{"compound": "BaZrO3", "space_group": "Imma", "system": "holes", "method": "HSE06 + spin-orbit coupling", "Seebeck coefficient at 300 K (doping 1e+18 per cm³) [μV/K]": 740, "Seebeck coefficient at 300 K (doping 1e+19 per cm³) [μV/K]": 542, "Seebeck coefficient at 300 K (doping 1e+20 per cm³) [μV/K]": 346, "Seebeck coefficient at 300 K (doping 1e+21 per cm³) [μV/K]": 158}
{"compound": "sphene (CaTiSiO5)", "space_group": "C2/c, No. 15", "system": "negative charge carriers (e⁻)", "method": "r2SCAN + spin-orbit coupling", "Seebeck coefficient at 300 K (doping 1e+18 per cm³) [μV/K]": -663, "Seebeck coefficient at 300 K (doping 1e+19 per cm³) [μV/K]": -466, "Seebeck coefficient at 300 K (doping 1e+20 per cm³) [μV/K]": -277, "Seebeck coefficient at 300 K (doping 1e+21 per cm³) [μV/K]": -130}
{"compound": "Bi2 S1 Se2", "space_group": "Immm, No. 71", "system": "p-type transport", "method": "r2SCAN + spin-orbit coupling", "remark": "The undoped crystal's own electrons and holes change the coefficient by 10 μV/K or more up to 10¹⁹ per cm³ at 300 K, up to 10²⁰ at 600 K and up to 10²⁰ at 900 K, and the second set's often at heavier doping and lower temperature too. Those values, of which some even have their sign reversed, hang on the gap, and on giving electrons and holes the same relaxation time. r2SCAN usually makes a gap too narrow. HSE06 gives these bands a gap of 0.10 eV", "Seebeck coefficient at 300 K (doping 1e+18 per cm³) [μV/K]": 89, "Seebeck coefficient at 300 K (doping 1e+19 per cm³) [μV/K]": 222, "Seebeck coefficient at 300 K (doping 1e+20 per cm³) [μV/K]": 119, "Seebeck coefficient at 300 K (doping 1e+21 per cm³) [μV/K]": 47}
{"compound": "Ba1 In2 S2 Se2", "space_group": "Cccm, No. 66", "system": "negative charge carriers (e⁻)", "method": "r2SCAN + spin-orbit coupling", "Seebeck coefficient at 300 K (doping 1e+18 per cm³) [μV/K]": -370, "Seebeck coefficient at 300 K (doping 1e+19 per cm³) [μV/K]": -200, "Seebeck coefficient at 300 K (doping 1e+20 per cm³) [μV/K]": -116, "Seebeck coefficient at 300 K (doping 1e+21 per cm³) [μV/K]": -24}
{"compound": "C1 N4 Si2", "space_group": "Aea2, No. 41", "system": "p-type transport", "method": "HSE06 + spin-orbit coupling", "Seebeck coefficient at 300 K (doping 1e+18 per cm³) [μV/K]": 704, "Seebeck coefficient at 300 K (doping 1e+19 per cm³) [μV/K]": 506, "Seebeck coefficient at 300 K (doping 1e+20 per cm³) [μV/K]": 313, "Seebeck coefficient at 300 K (doping 1e+21 per cm³) [μV/K]": 149}
{"compound": "AgCuHgSiSe4", "space_group": "I-4", "system": "holes", "method": "r2SCAN + spin-orbit coupling", "remark": "The undoped crystal's own electrons and holes change the coefficient by 10 μV/K or more up to 10¹⁸ per cm³ at 300 K, up to 10¹⁹ at 600 K and up to 10²⁰ at 900 K, and the second set's often at heavier doping and lower temperature too. Those values, of which some even have their sign reversed, hang on the gap, and on giving electrons and holes the same relaxation time. r2SCAN usually makes a gap too narrow. HSE06 gives these bands a gap of 0.80 eV", "Seebeck coefficient at 300 K (doping 1e+18 per cm³) [μV/K]": 242, "Seebeck coefficient at 300 K (doping 1e+19 per cm³) [μV/K]": 356, "Seebeck coefficient at 300 K (doping 1e+20 per cm³) [μV/K]": 198, "Seebeck coefficient at 300 K (doping 1e+21 per cm³) [μV/K]": 97}
{"compound": "GaAlTe3 (gallium aluminum telluride)", "space_group": "Cc, No. 9", "system": "p-type transport", "method": "HSE06 + spin-orbit coupling", "Seebeck coefficient at 300 K (doping 1e+18 per cm³) [μV/K]": 410, "Seebeck coefficient at 300 K (doping 1e+19 per cm³) [μV/K]": 223, "Seebeck coefficient at 300 K (doping 1e+20 per cm³) [μV/K]": 92, "Seebeck coefficient at 300 K (doping 1e+21 per cm³) [μV/K]": 38}
{"compound": "CoAuSe2", "space_group": "R-3m", "system": "electrons", "method": "HSE06 + spin-orbit coupling", "Seebeck coefficient at 300 K (doping 1e+18 per cm³) [μV/K]": -553, "Seebeck coefficient at 300 K (doping 1e+19 per cm³) [μV/K]": -357, "Seebeck coefficient at 300 K (doping 1e+20 per cm³) [μV/K]": -171, "Seebeck coefficient at 300 K (doping 1e+21 per cm³) [μV/K]": -55}